formula, symmetry, case, method, result
(0001) YOCl surface, "R-3m, No. 166", -, band alignment in G0W0 (on r2SCAN's bands), "quasiparticle ionisation energy (IE) from G_0W_0 9.63 eV; E_vac − E_CBM (G0W0, most stable face) 2.88 eV"
(110) B3 BeTe surface, -, atoms: as cut, band alignment in G0W0 (on r2SCAN's bands), quasiparticle ionisation energy (IE) from G_0W_0 6.02 eV; electron affinity from one-shot GW 2.79 eV